First-principles data

Task: estimate the HSE06 ΔSCF on r2SCAN+rVV10 geometries result for a surface Ga atom (bonded to 3 O, and to O of the adsorbate; 1.1 Å below the adsorbate-free surface's top heavy atom) beside the adsorbed product of the step O-AlMe(OiPr)* + H2O → O-Al(OH)(OiPr)* + CH4 (earlier: AlMe2(OiPr) monomer binds at O-H and loses Me as CH4) on non-crystalline InGaZnO4 carrying 6.9 OH per nm² of surface (adsorption density 0.86 nm⁻²) (remark: its lab check passed, but had no case like this; one small patch, and a learned potential made the glass; the surface is metastable, as it has a lower form; its calibration, in a metal, may not carry over; the product may have lower forms).
Answer: Ga 2p3/2 BE (vs. E_vac of the adsorbate-free surface, one-point calibration to experiment) 1122.70 eV

Task: estimate the r2SCAN ΔSCF on r2SCAN+rVV10 geometries result for a surface Ga atom (bonded to 3 N, and to S of the adsorbate; 0.1 Å above the adsorbate-free surface's top heavy atom) beside reacted EtSH (split into C2H5S (on Ga) and H (on N)) on GaN(10-10) (clean surface) (adsorption density 1.01 nm⁻²) (remark: its lab check passed, but had no case like this; its calibration, in a metal, may not carry over; other products may be lower).
Answer: Ga 2p3/2 BE (vs. E_vac of the adsorbate-free surface, one-point calibration to experiment) 1121.84 eV

Q: What does HSE06 ΔSCF on r2SCAN+rVV10 geometries give for a Ga atom (in C6H19GaHfN3O2; bonded to 2 O, and to 2 O of the surface) of the adsorbed product of the step Ga-O-H* + Hf(NMe2)4 → Ga-O-Hf(NMe2)3* + HNMe2 (earlier: GaMe3 binds at O-H and loses Me as CH4, then H2O replaces the grafted group's Me with OH, releasing CH4 (twice)) on OH-terminated α-cristobalite SiO2(101) bearing 4.9 single Si–OH groups per square nanometer (adsorption density 0.61 nm⁻²) (remark: its lab check passed, but had no case like this; its calibration, in a metal, may not carry over; the product may have lower forms)?
A: The Ga 2p3/2 BE (vs. E_vac of the adsorbate-free surface, one-point calibration to experiment) is 1123.85 eV.

Task: estimate the r2SCAN ΔSCF on r2SCAN+rVV10 geometries result for a surface Ga atom (bonded to 3 As, and to N of the adsorbate; 0.4 Å below the adsorbate-free surface's top heavy atom) beside intact adsorbed pyridine on bare GaAs(110) (coverage 0.74 per nm²) (remark: its lab check passed, but had no case like this; its calibration, in a metal, may not carry over).
Answer: Ga 2p3/2 BE (vs. E_vac of the adsorbate-free surface, one-point calibration to experiment) 1121.90 eV